Simulation summary

Compound	Space group	Method	Surface energy σ [J/m2]
ordered TiGe0.5Si1.5 (001)	Pmmn, #59	DFT (r2SCAN)	1.44